First-principles data

r2SCAN+rVV10 predicts that Fe₂Pt₃Co₇ [C2/m] has a net magnetic moment of 1.73 μB/atom.
r²SCAN gives AgCu₄NiSn₂ [Pmm2] (-3% uniaxial strain along [010]) a volume of 14.5 Å³/atom.